DFT results

According to optB88-vdW, the (110) surface of MgNb2Ir3 (space group P4/mmm) (6.2 Å film) has a density of states within about 0.2 eV of the Fermi energy of 0.703 states/eV per atom.
According to HSE, Ti5MoRu4 (space group P4/mmm) has a density of states within about 0.2 eV of the Fermi energy of 0.365 states/eV per atom.
According to WC, Ta4Mo3 (space group C2/m) has a density of states within about 0.2 eV of the Fermi energy of 0.706 states/eV per atom.
According to HSE, Ba2IrNiZn6 (space group R-3m) has a density of states within about 0.2 eV of the Fermi energy of 0.217 states/eV per atom.
According to mBEEF, Nb2W5 (space group R-3m) has a density of states within about 0.2 eV of the Fermi energy of 0.406 states/eV per atom.
At the GGA-PBEsol level, VRu3 (space group P63/mmc) shows a density of states within about 0.2 eV of the Fermi energy of 1.355 states/eV per atom.
At the r²SCAN level, a MnPtCuAl(110) slab (space group F-43m) (4.2 Å film) (remark: doubtful) shows a density of states within about 0.2 eV of the Fermi energy of 0.459 states/eV per atom and a degree of spin polarisation around EF of -21.33 %.
At the DFT-LDA level, a L21 TaCo2Al(110) slab (6.2 Å film) shows a density of states within about 0.2 eV of the Fermi energy of 0.836 states/eV per atom and a max. atomic spin moment ms of 0.002 μ_B.
At the HSE level, WSnS2Te2 (space group Cm) shows a density of states within about 0.2 eV of the Fermi energy of 0.260 states/eV per atom.
At the HISS level, a Mg4NiCu2(0001) slab (space group R-3m) (14.0 Å film) shows a density of states within about 0.2 eV of the Fermi energy of 0.371 states/eV per atom.
At the GGA-PBEsol level, a SrLa2Cu6(10-10) slab (space group P6/mmm) (12.8 Å film) shows a density of states within about 0.2 eV of the Fermi energy of 0.772 states/eV per atom.
According to HISS+SOC, a (110) film of MgYAuCu (about 7 Å thick, with Ag for the outermost Au) (remark: doubtful) has a density of states within about 0.2 eV of the Fermi energy of 0.431 states/eV per atom.